Simulation summary

With HSE06 hybrid DFT, we obtain for Na₃NpO₄(OH)₂ (Fdd2) an electronic dielectric constant of 2.72, a refraction index of 1.65, a birefringence magnitude of 0.055, a below-gap reflectance of 0.060 and an electronic dipole polarizability of 13.2 Å³ per formula unit.
With HSE06 hybrid DFT, we obtain for SnO (Pca2₁) an electronic dielectric constant of 5.99, a refraction index of 2.45, a birefringence magnitude of 0.042, a below-gap reflectance of 0.176 and an electronic dipole polarizability of 5.67 Å³ per formula unit. Measurements on SnO (P4/nmm) find a refractive index of 2.78 (at 589 nm).
Calculations on Zr9VO20 (P1) with r2SCAN+U and HSE06 yield an electronic dielectric constant of 4.66, a lattice contribution to the static dielectric constant of 17.0, a refraction index of 2.16, a birefringence magnitude of 0.132, a below-gap reflectance of 0.135 and an electronic dipole polarizability of 45.7 Å³ per formula unit.
With HSE06 hybrid DFT, we obtain for Ag₂CuFeO₄ (P2/m) an electronic dielectric constant of 8.41, a refraction index of 2.90, a birefringence magnitude of 0.371, a below-gap reflectance of 0.237 and an electronic dipole polarizability of 16.4 Å³ per formula unit.
Calculations on LaInOSe₂ (Aem2) with HSE06 hybrid DFT yield an electronic dielectric constant of 6.93, a refraction index of 2.63, a birefringence magnitude of 0.066, a below-gap reflectance of 0.202 and an electronic dipole polarizability of 18.4 Å³ per formula unit.
With HSE06 hybrid DFT, we obtain for 1T-PtS₂ (P3̄m1) an electronic dielectric constant of 12.9, a refraction index of 3.59, a birefringence magnitude of 1.139, a below-gap reflectance of 0.319 and an electronic dipole polarizability of 10.7 Å³ per formula unit.
Calculations on BiCuSCl2 (Cmcm) with HSE06 hybrid DFT yield an electronic dielectric constant of 6.58, a refraction index of 2.56, a birefringence magnitude of 0.297, a below-gap reflectance of 0.193 and an electronic dipole polarizability of 17.0 Å³ per formula unit.
Calculations on Rb₂TiO₃ (Cmce) with HSE06 hybrid DFT yield an electronic dielectric constant of 2.75, a refraction index of 1.66, a birefringence magnitude of 0.021, a below-gap reflectance of 0.061 and an electronic dipole polarizability of 10.5 Å³ per formula unit.